First-principles data

| Formula | Symmetry | System | Method | Result | expt. |
|---|---|---|---|---|---|
| AsIrSe(110) slab | Pca2_1 | - | r2SCAN+rVV10 | γ_surf 1.61 J/m² | - |
| Li7Nb9O18 | Cm | - | DFT-r2SCAN | modulus of rigidity (G) 54 GPa; Young modulus 141 GPa | - |
| O40PdZn38 | P3m1 | - | DFT-HSE06 | magnetic moment per atom 0.00 μB/atom | - |
| Ba8MgNb4O24Sc3 | Pm-3m | neutral oxygen vacancy defect, O-rich conditions | DFT-r2SCAN | E_f -0.06 eV | - |
| BiIn3Te4 | I4/mmm | - | r2SCAN+rVV10 | elongation of the Wulff polyhedron 1; flatness of the Wulff polyhedron 1; fractional area of the dominant set of symmetry-equivalent faces on the Wulff polyhedron 33 %; average surface energy of the equilibrium crystal shape 0.40 J/m²; formation energy at a particle size of 5 nm -0.225 eV per atom; ECS sphericity 0.96 | - |
| B2Ba3Hf3O12 | P-62m | - | DD-r2SCANH with spin-orbit coupling | calculated energy band gap 6.45 eV | - |
| CsCl-type YZn(211) slab | - | - | DFT-r2SCAN | vacuum work function 3.27 eV | - |
| SSeW | P-3m1 | - | r2SCAN+D4 | magnetic moment per atom 0.00 μB/atom | - |
| AuNiZn | P4/nmm | - | r2SCAN+rVV10 | heat of formation -0.13 eV per atom | - |
| cubic CV | - | - | DFT-r2SCAN | ρ 5.87 g/cc; cohesion energy 6.68 eV per atom; density of states at the Fermi level 0.537 per eV per atom | density 5.81 g/cm³, cohesive energy 7.315 eV per atom (NaCl type) |
| N13V2W10 | I4/mmm | - | DFT-r2SCAN | max. atomic moment 0.72 Bohr magnetons; magnetization 0.00 T; magnitude of the spin polarisation P at the Fermi energy 0.00 %; FM stabilisation energy against the most favourable competing order -13 meV per magnetic atom | - |
| LiAlGeSiN4 | Pc | - | DFT-r2SCAN | volume per atom 10.2 Å³ per atom | - |
| MnO7Ti3 | P-1 | - | DFT-HSE06 | calculated lowest direct bandgap 2.60 eV | - |
| Al4Cr6Te15Zn2 | P31m | - | r2SCAN+rVV10 | min. optical phonon freq. (Γ point) 27 cm^-1; ω_max(Γ) without LO-TO splitting 352 cm^-1 | - |
| C2MoTi | P6_3/mmc | - | DFT-r2SCAN | heat of formation -0.62 eV per atom | - |
| InLa31O32S16Se8 | Cmm2 | - | DFT-r2SCAN | volume per atom 20.4 Å³ per atom | - |
| ordered AgBiSe0.5S1.5 | Imm2 | - | r2SCAN+rVV10 | heat of formation -0.29 eV per atom | - |
| ordered Sc0.25Al0.75N | Amm2 | - | DFT-r2SCAN | ρ 3.31 g/cc; energy above the lowest-energy combination of other phases 201 meV atom⁻¹; cohesion energy 5.82 eV per atom | - |
| Sr3Be5ZnAs6 | P31m | - | r2SCANh | heat of formation -0.75 eV per atom | - |
| Mn2Co2NiRhSn2 | R3m | - | DFT-r2SCAN | calculated energy band gap 0.00 eV | - |
| B2Se3 | Cc | (13-3) surface | DFT-r2SCAN | γ_surf 0.33 J/m² | - |
| B4Hf2N4Zr5 | R-3m | - | DFT-r2SCAN | energy above the lowest-energy combination of other phases 73 meV atom⁻¹; cohesion energy 7.10 eV per atom; density of states at the Fermi level 0.41 per eV per atom | - |
| N3PaSr2 | C2/m | - | DFT-r2SCAN | volume per atom 17.4 Å³ per atom | - |
| white tin (Sn) | - | - | r2SCAN+rVV10 | ρ 7.27 g/cc; energy above the lowest-energy combination of other phases 72 meV atom⁻¹; cohesion energy 3.39 eV per atom; density of states at the Fermi level 0.43 per eV per atom | density 7.28 g/cm³ (white tin, 293 K), cohesive energy 3.14 eV per atom (0 K) |
| C13Ta15 | Immm | - | DFT-PBEsol | bulk modulus K 319 GPa | - |
| Ag3O6PbZn2 | C2/m | - | r2SCANh | ρ 7.81 g/cc; energy above the lowest-energy combination of other phases 56 meV atom⁻¹ | - |
| TiTa4N5 | R-3m | - | DFT-r2SCAN | ρ 13.34 g/cc; energy above the lowest-energy combination of other phases 27 meV atom⁻¹; cohesion energy 7.49 eV per atom; density of states at the Fermi level 0.13 per eV per atom | - |
| perovskite O3RhSr | Pnma | - | DFT-r2SCAN | ρ 6.53 g/cc; energy above the lowest-energy combination of other phases 20 meV atom⁻¹; cohesion energy 4.97 eV per atom; density of states at the Fermi level 0.41 per eV per atom | - |
| I2Na2SrTe | I4/mmm | - | r2SCAN+rVV10 | minimum splitting between the top two valence bands near the VBM 0.00 eV; minimum eigenvalue of the hole effective-mass tensor 0.45 m_e; largest principal effective mass of holes 40.7 m_e; splitting between the spin-up and spin-down valence band maxima 0.00 eV; separation ΔE between the top valence band and the next lower band at the hole band edge 0.00 eV | - |
| BCNb2 | Cmcm | - | DFT-PBEsol | heat of formation -0.73 eV per atom | - |
| CoSi3Tb(110) slab | I4mm | non-spin-polarized | DFT-r2SCAN | vacuum work function 4.23 eV | - |
| HfO5TiZn | Pmma | - | DFT-r2SCAN | magnetic moment per atom 0.00 μB/atom | - |